DFT results

Ba₂ScAuO₆ (space group #225) by DFT (PBEsol) => compression modulus 152 GPa
Ag₂In₂SnSb (space group #115) by rVV10 => formation energy from the elements 0.03 eV per atom
Cu4TeSe5 (space group I4/m) by TM => mean density of states in a window of roughly ±0.2 eV centred on EF 0.493 states/eV per atom
thortveitite-type scandium disilicate by DD-RSH-CAM => calculated min. direct gap 8.955 eV